First-principles data

At the PBEsol level, LaV2B2 (I4/mmm) shows an energy of formation of -0.1 eV/atom.
At the HSE06 level, Mg6MnAs2 (P-62c, no. 190) (remark: not the ground state; doubtful: it includes the strain energy of another functional's geometry) shows an energy of formation of -0.2 eV/atom.
According to r2SCAN, Cr3FeCo4 (P21/m) (remark: doubtful: a missing or small moment may come from starting with too little spin, or none) has an energy of formation of 0.3 eV/atom.
According to PET-OMAD-S (machine-learned potential), NbW5 (C2/m, no. 12) has an energy of formation of 0.0 eV/atom.
At the AM05 level, K2LaSbTe3S (Pm, no. 6) (remark: doubtful: it includes the strain energy of another functional's geometry) shows an energy of formation of -1.1 eV/atom.
According to HSE06, TiCu3 (Fm-3m, no. 225) (remark: doubtful: it includes the strain energy of another functional's geometry) has an energy of formation of 0.0 eV/atom.
At the r2SCAN level, Mg4SnO5 (I4, no. 79) shows an energy of formation of -2.5 eV/atom.
According to BLYP, ZrW2HfC4 (C2/m, no. 12) has an energy of formation of -0.6 eV/atom.